Within DFT (r2SCAN), CsRb5O3 (Amm2, orthorhombic) is found to have a density of 4.54 g/cm³, an energy above competing phases of 46 meV/atom and a cohesive energy of 2.46 eV/atom. Within DFT (PBE), NbMnSb (F-43m, cubic) is found to have a density of 8.07 g/cm³, an energy above competing phases of 90 meV/atom, a cohesive energy of 4.64 eV/atom and a states at Fermi level of 0.42 per eV per atom. Within DFT (PBE), Ca2ScAlO5 (Ima2, orthorhombic) is found to have a density of 3.30 g/cm³, an energy above competing phases of 39 meV/atom and a cohesive energy of 6.12 eV/atom. Li2Mg(CO3)2 (P-1, triclinic) was studied in r2SCAN+rVV10, where its density equals 2.60 g/cm³, its energy above competing phases equals 13 meV/atom and its cohesive energy equals 5.55 eV/atom. In the lab, LiVO2 (R-3m) shows a density of 4.4 g/cm³. Within r2SCAN+U, LiVO2 (P6_3mc, hexagonal) is found to have a density of 3.84 g/cm³ and an energy above competing phases of 39 meV/atom. potassium tetrafluoroaluminate (I4_1/a, tetragonal) was studied in DFT (PBE), where its density equals 2.38 g/cm³, its energy above competing phases equals 22 meV/atom and its cohesive energy equals 4.82 eV/atom. Within r2SCAN+rVV10, Na3LuBr6 (P2_1/c, monoclinic) is found to have a density of 4.28 g/cm³, an energy above competing phases of 8 meV/atom and a cohesive energy of 3.58 eV/atom. Within DFT (r2SCAN), HgHf(BO3)2 (R-3) is found to have a density of 7.34 g/cm³, an energy above competing phases of 19 meV/atom and a cohesive energy of 6.13 eV/atom. Er7Au2Te2 (Imm2, orthorhombic) was studied in DFT (PBE), where its density equals 10.05 g/cm³, its energy above competing phases equals -14 meV/atom and its states at Fermi level equals 0.87 per eV per atom. Si2H2S3 (P-421c) was studied in r2SCAN+D4, where its density equals 1.97 g/cm³ and its energy above competing phases equals -19 meV/atom. As measured, IO2 (P21/c) has a density of 4.97 g/cm³. Within r2SCAN+rVV10, iodine dioxide (P2_1/c, monoclinic) is found to have a density of 5.56 g/cm³, an energy above competing phases of 12 meV/atom and a cohesive energy of 2.64 eV/atom. Within r2SCAN+rVV10, chrisstanleyite Ag2Pd3Se4 is found to have a density of 8.22 g/cm³, an energy above competing phases of -21 meV/atom and a cohesive energy of 3.70 eV/atom.